DFT results

* monoclinic HfO2, Br-for-O substitution (Br_O), most stable geometry for each charge state: DD-r2SCAN (remark: not checked against measurements) relaxation volume at charge +1, Fermi level at the top of the valence band 5.1 Å^3, defect relaxation volume in charge state +1 at EF = E_CBM 6.3 Å^3, biaxial strain coefficient of the formation energy ((001) plane, tensile strain positive) in charge state +1, Fermi energy at the valence-band maximum -307 meV/%, strain sensitivity of the charged-state formation energy at the VBM, q = +1, uniaxial tensile stress along [100], signed per unit tensile strain 11 meV/%
* diamond cubic Si [Fd-3m], W at an interstitial site (W_i), in the lowest-lying minimum on its diffusion path: PBEsol (remark: the same calculation in r2SCAN missed its lab check) relaxation volume of the defect with charge 0 1.0 Å^3
* MoSi2 [I4/mmm], B at an interstitial site (B_i): r2SCAN Ω_rel (supercell size: 225 sites) 6.7 Å^3, d_min(defect–Si) 1.99 angstrom, QTAIM charge of the B defect atom -2.33 e
* α-Al2O3, N at an interstitial site (N_i), most stable geometry for each charge state: DD-r2SCAN (remark: not checked against measurements) relaxation volume at charge -1, Fermi level at the top of the valence band 9.5 Å^3, defect relaxation volume in charge state -1 at EF = E_CBM 1.4 Å^3, biaxial strain coefficient of the formation energy ((001) plane, tensile strain positive) in charge state -1, Fermi energy at the valence-band maximum -351 meV/%, dE_f/dε for uniaxial stress ∥ [100] (ε > 0 in tension, q = -1, EF = E_VBM, min. over orientations) -177 meV/%, max. dE_f/dε over orientations (uniaxial stress ∥ [100], tensile ε > 0, q = -1, EF = E_VBM) -81 meV/%
* beta-Ga2O3 [C2/m], Ge at an interstitial site (Ge_i), in the lowest-lying minimum on its diffusion path: PBEsol (remark: a rival form or path lies close; not checked against measurements) relaxation volume at charge +2, Fermi level at the top of the valence band 19.2 Å^3, defect relaxation volume in charge state +2 at EF = E_CBM 33.8 Å^3
* CuAu-type In0.5Ga0.5As, Mn at an interstitial site (Mn_i), atomically ordered alloy, minimum-energy site along the migration pathway: HSE06 (remark: not checked against measurements) relaxation volume at charge +2, Fermi level at the top of the valence band 20.8 Å^3, defect relaxation volume in charge state +2 at EF = E_CBM 54.1 Å^3
* InGaZnO4 [P2/m], Hf-Zn pair (Hf_In–Zn_Ga), ordered cation sublattice, most stable configuration taken separately for each charge state: DD-r2SCAN (remark: not checked against measurements) relaxation volume of the defect with charge 0 1.8 Å^3, biaxial strain coefficient of the formation energy, (001) plane, tensile strain positive, charge state q = 0 -32 meV/%, formation energy change per unit tensile strain under [100] uniaxial stress, defect charge 0 -11 meV/%
* wurtzite AlN [P63mc], C-Li pair (C_N–Li_Al), most stable geometry for each charge state: HSE06 (remark: the pair may not be bound; not checked against measurements) relaxation volume at charge -3, Fermi level at the top of the valence band 9.9 Å^3, defect relaxation volume in charge state -3 at EF = E_CBM -11.1 Å^3, biaxial strain coefficient of the formation energy ((001) plane, tensile strain positive) in charge state -3, Fermi energy at the valence-band maximum -614 meV/%, strain sensitivity of the charged-state formation energy at the VBM, q = -3, uniaxial tensile stress along [100], signed per unit tensile strain -218 meV/%
* monoclinic ZrO2 [P21/c], Cl-for-O substitution (Cl_O), most stable geometry for each charge state: DD-r2SCAN (remark: not checked against measurements) relaxation volume of the defect with charge 0 4.4 Å^3
* TiSi2 [Cmcm], interstitial Ti (Ti_i), one host Si atom pushed out of its lattice position: r2SCAN (remark: another form may be the real one) Ω_rel (supercell size: 216 sites) 25.8 Å^3, d_min(defect–Si) 2.43 angstrom
* 4H-SiC [P63mc], Al-for-Si substitution (Al_Si), most stable geometry for each charge state: HSE06 (remark: not checked against measurements) relaxation volume at charge -1, Fermi level at the top of the valence band 3.8 Å^3, defect relaxation volume in charge state -1 at EF = E_CBM 3.4 Å^3, biaxial strain coefficient of the formation energy ((001) plane, tensile strain positive) in charge state -1, Fermi energy at the valence-band maximum -68 meV/%, strain sensitivity of the charged-state formation energy at the VBM, q = -1, uniaxial tensile stress along [100], signed per unit tensile strain -27 meV/%
* bromellite (BeO), Li-for-Be substitution (Li_Be), most stable geometry for each charge state: HSE06 (remark: not checked against measurements) relaxation volume at charge -1, Fermi level at the top of the valence band 5.2 Å^3, defect relaxation volume in charge state -1 at EF = E_CBM -2.8 Å^3, biaxial strain coefficient of the formation energy ((001) plane, tensile strain positive) in charge state -1, Fermi energy at the valence-band maximum -187 meV/%, strain sensitivity of the charged-state formation energy at the VBM, q = -1, uniaxial tensile stress along [100], signed per unit tensile strain -70 meV/%
* alpha-quartz SiO2 [P3221], F on O's site next to F on O's site, in its lowest form at each charge: r2SCAN (remark: the pair may not be bound; not checked against measurements) relaxation volume at charge -2, Fermi level at the top of the valence band -0.9 Å^3, defect relaxation volume in charge state -2 at EF = E_CBM -30.7 Å^3, biaxial strain coefficient of the formation energy ((001) plane, tensile strain positive) in charge state -2, Fermi energy at the valence-band maximum 5 meV/%, dE_f/dε for uniaxial stress ∥ [100] (ε > 0 in tension, q = -2, EF = E_VBM, min. over orientations) -43 meV/%, max. dE_f/dε over orientations (uniaxial stress ∥ [100], tensile ε > 0, q = -2, EF = E_VBM) 61 meV/%
* TaSi2 [P6222], P at an interstitial site (P_i): r2SCAN Ω_rel (supercell size: 243 sites) 16.1 Å^3, d_min(defect–Si) 2.22 angstrom, QTAIM charge of the P defect atom -2.20 e
* β-Si3N4 [P63/m], P on Si's site next to interstitial O, in its lowest form at each charge: DD-r2SCAN (remark: not checked against measurements) relaxation volume of the defect with charge 0 2.1 Å^3
* zinc-blende GaAs [F-43m], Cl-for-As substitution (Cl_As), most stable geometry for each charge state: r2SCAN relaxation volume at charge +2, Fermi level at the top of the valence band 12.7 Å^3, defect relaxation volume in charge state +2 at EF = E_CBM 48.1 Å^3, biaxial strain coefficient of the formation energy ((001) plane, tensile strain positive) in charge state +2, Fermi energy at the valence-band maximum -66 meV/%, strain sensitivity of the charged-state formation energy at the VBM, q = +2, uniaxial tensile stress along [110], signed per unit tensile strain -32 meV/%
* body-centered cubic Mo, substitutional vanadium dopant complexed with a lattice vacancy, in the lowest-lying minimum on its diffusion path: r2SCAN (remark: a rival form or path lies close; the same calculation in PBEsol missed its lab check) relaxation volume ΔV_rel -7.9 Å^3
* hexagonal La2O3 [P-3m1], Bi-for-La substitution (Bi_La), most stable geometry for each charge state: DD-r2SCAN (remark: not checked against measurements) relaxation volume of the defect with charge 0 -0.3 Å^3, biaxial strain coefficient of the formation energy, (001) plane, tensile strain positive, charge state q = 0 16 meV/%, formation energy change per unit tensile strain under [100] uniaxial stress, defect charge 0 3 meV/%
* CoAl [Pm-3m], B at an interstitial site (B_i), lowest-energy site, B coordinated by 2 Co and 4 Al: r2SCAN (remark: run without spin, though r2SCAN would give the crystal moments; rough, from a coarse k-mesh) relaxation volume ΔV_rel 12.5 Å^3
* wurtzite GaN [P63mc], interstitial W, in the lowest form on its migration path: PBEsol (remark: a rival form or path lies close; not checked against measurements) relaxation volume at charge +2, Fermi level at the top of the valence band 23.3 Å^3, defect relaxation volume in charge state +2 at EF = E_CBM 34.5 Å^3
* zinc-blende Si0.5Ge0.5 [F-43m], B-vacancy pair (B_Ge–V_Si), ordered phase of the alloy, minimum-energy defect configuration at each q: r2SCAN (remark: the spin is unsure; not checked against measurements) relaxation volume at charge -1, Fermi level at the top of the valence band -23.1 Å^3, defect relaxation volume in charge state -1 at EF = E_CBM -20.3 Å^3, biaxial strain coefficient of the formation energy ((001) plane, tensile strain positive) in charge state -1, Fermi energy at the valence-band maximum 158 meV/%, dE_f/dε for uniaxial stress ∥ [110] (ε > 0 in tension, q = -1, EF = E_VBM, min. over orientations) 53 meV/%, max. dE_f/dε over orientations (uniaxial stress ∥ [110], tensile ε > 0, q = -1, EF = E_VBM) 100 meV/%
* bixbyite In2O3 [Ia-3], Au on In's site, in its lowest form at each charge: r2SCAN (remark: not checked against measurements) relaxation volume of the defect with charge 0 2.6 Å^3, minimum dE_f/dε over defect orientations for biaxial tensile strain in the (001) plane, charge state 0 -59 meV/%, largest (most positive or least negative) strain derivative of the formation energy among defect orientations, (001) biaxial tension, q = 0 -2 meV/%, strain derivative of the defect formation energy for uniaxial stress along [110] (tensile strain positive), charge state 0, minimum over defect orientations -61 meV/%, maximum ∂E_form/∂ε over orientations, uniaxial tension along [110] with lateral relaxation, charge state 0 59 meV/%
* Ni5Al3 [Cmmm], Ni vacancy (V_Ni), 4-fold Wyckoff position with ..2/m symmetry, setting with a < b: r2SCAN Ω_rel (supercell size: 128 sites) -2.6 Å^3
* Mo3Al [Pm-3n], off-center F on the Mo site: r2SCAN Ω_rel (supercell size: 216 sites) 1.1 Å^3, d_min(defect–Al) 1.87 angstrom, distance of the F defect atom from the centre of its site 1.14 angstrom